Compound & Symmetry & Case & Method & Remark & Result \\
\hline
NiCN2 & Cmcm & point defect C_N^0, supercell of 32 atoms & r2SCAN & doubtful & cell spin magnetic moment 0.942 Bohr magnetons \\
Sr2CaWN4 & Pmn2_1 & point defect Ta_W, 1/4 substitution & r2SCAN & - & cell spin magnetic moment 1 Bohr magnetons; maximum local spin moment 0.332 Bohr magnetons \\
LaPtSbO6 & P312 & point defect Sb_i^0, supercell of 54 atoms & r2SCAN & - & cell spin magnetic moment 1 Bohr magnetons; maximum local spin moment 0.222 Bohr magnetons \\
zinc-blende AlP & F-43m & Te substituting for Al, 3.7% Te & mTASK & doubtful & cell spin magnetic moment 0.470 Bohr magnetons; maximum local spin moment 0.072 Bohr magnetons \\
HfSn4SSe9 & - & Al substituting for Sn (site 2 of 4) in a sheet, 12.5% Al & HSE06 & doubtful & cell spin magnetic moment 0.000 Bohr magnetons; maximum local spin moment 0.109 Bohr magnetons \\
RbK3Au2P2 & Pm & point defect V_P^0 (site 1 of 2), supercell of 32 atoms & r2SCAN+D3(BJ) & doubtful: the moment doesn't fit the electron count, so bands are partly filled on this k-mesh & cell spin magnetic moment 0.750 Bohr magnetons; maximum local spin moment 0.034 Bohr magnetons \\
Na4FeO3 & Cc & neutral O vacancy (site 1 of 3), 32-atom cell & optPBE-vdW & doubtful: the moment doesn't fit the electron count, so bands are partly filled on this k-mesh & cell spin magnetic moment 14.5 Bohr magnetons; maximum local spin moment 3.311 Bohr magnetons \\
AsNbO4 & P-1 & point defect Nb_i^0, supercell of 36 atoms & r2SCAN+D3(BJ)-ATM & - & cell spin magnetic moment 1 Bohr magnetons; maximum local spin moment 0.532 Bohr magnetons \\
FeIr3Ag2Rh10 & Pmm2 & small pair separation & r2SCAN & doubtful & cell spin magnetic moment 4.434 Bohr magnetons \\
LuWO4Cl & P-1 & point defect Lu_i^0, supercell of 28 atoms & PBEsol & doubtful & cell spin magnetic moment 1 Bohr magnetons; maximum local spin moment 0.524 Bohr magnetons \\
BaPb2C2O6F2 & R-3m & point defect In_Pb, 1/8 substitution & PBEsol+D3 & - & cell spin magnetic moment 1 Bohr magnetons; maximum local spin moment 0.524 Bohr magnetons \\
2H-ZnSe & - & point defect Ta_Zn, Ta doping level: 12.5% & PBEsol+SOC & - & cell spin magnetic moment 2.918 Bohr magnetons; maximum local spin moment 1.529 Bohr magnetons; highest atom-resolved orbital moment m_L in absolute value 0.238 Bohr magnetons \\